DFT results

Q: What does HSE06 give for Fe substituting for Pt (Fe<sub>Pt</sub>) in HfPtSi [#62] (1 out of 8) (remark: doubtful: the moment doesn't fit the electron count, so bands are partly filled on this k-mesh)?
A: The calculated energy of the lowest unoccupied state relative to the highest occupied state is 0.000 eV, the net spin magnetic moment per cell is 2.5 μB and the max. atomic spin moment m<sub>s</sub> is 2.779 μB.

Task: estimate the r2SCAN result for indium antimonide.
Answer: calculated energy of the lowest unoccupied state relative to the highest occupied state 0.024 eV

Q: What does AM05 give for a neutral Cd-on-Sb antisite in CdSnAsSb [I212121] (32-atom cell)?
A: The calculated energy of the lowest unoccupied state relative to the highest occupied state is 0.000 eV.

Task: estimate the HSE06 result for N substituting for O (N<sub>O</sub>) (10-fold site) in alpha-strontium uranate (1 out of 16).
Answer: calculated energy of the lowest unoccupied state relative to the highest occupied state 1.788 eV, net spin magnetic moment per cell 1 μB and max. atomic spin moment m<sub>s</sub> 0.723 μB

Q: What does HSE06+D3(BJ) give for arsenic [#164]?
A: The calculated energy of the lowest unoccupied state relative to the highest occupied state is 0.000 eV.

Q: What does r2SCAN give for Bi substituting for S (Bi<sub>S</sub>) (site 3 of 3) in monoclinic dicopper tin trisulfide (1 out of 18)?
A: The calculated energy of the lowest unoccupied state relative to the highest occupied state is 0.000 eV.

Q: What does PBEsol+D3 give for AsGe<sub>2</sub>O<sub>7</sub>Sn<sub>2</sub> [#8] (distant pair) (remark: doubtful: the moment doesn't fit the electron count, so bands are partly filled on this k-mesh)?
A: The calculated energy of the lowest unoccupied state relative to the highest occupied state is 0.000 eV.

Task: estimate the HSE06 result for Cr substituting for Mn (Cr<sub>Mn</sub>) (next to 4 Br and 2 S) in BrMnS<sub>2</sub>Sb [#12] (doped with 25% chromium).
Answer: calculated energy of the lowest unoccupied state relative to the highest occupied state 1.653 eV, net spin magnetic moment per cell 19 μB and max. atomic spin moment m<sub>s</sub> 4.557 μB

Q: What does mBJ give for a neutral Cd vacancy defect (v<sub>Cd</sub>) in CdSe<sub>2</sub>Te<sub>2</sub>Zn<sub>3</sub> [#38] (supercell of 32 atoms)?
A: The calculated energy of the lowest unoccupied state relative to the highest occupied state is 0.633 eV.

Task: estimate the HSE06 result for a neutral Si vacancy defect (v<sub>Si</sub>) (site 5 of 6) in ordered Sn<sub>0.1</sub>Ge<sub>0.3</sub>Si<sub>0.6</sub> [#8] (supercell of 30 atoms) (remark: doubtful: the moment doesn't fit the electron count, so bands are partly filled on this k-mesh).
Answer: calculated energy of the lowest unoccupied state relative to the highest occupied state 0.000 eV, net spin magnetic moment per cell 1 μB and max. atomic spin moment m<sub>s</sub> 0.072 μB

Q: What does r2SCAN give for Pb substituting for Ga (Pb<sub>Ga</sub>) (next to 2 N) in As<sub>2</sub>Ga<sub>3</sub>N [#20] (1 out of 12)?
A: The calculated energy of the lowest unoccupied state relative to the highest occupied state is 0.000 eV.

Task: estimate the HSE06 result for neutral interstitial Pt (Pt<sub>i</sub>) in GeHfPt [#62] (supercell of 24 atoms).
Answer: calculated energy of the lowest unoccupied state relative to the highest occupied state 0.000 eV